DFT results

compound & space group & system & theory & result \\
\hline
Al$_{4}$Ti$_{3}$C$_{6}$ & R-3m & neutral C vacancy (next to 3 Al and 3 Ti), 52-atom supercell, referenced to the pure elements & r2SCAN & energy of formation 0.9 eV \\
HgZn$_{2}$S$_{3}$ & Fdd2 & - & HSE06 & calculated E$_{gap}$ 2.1 eV \\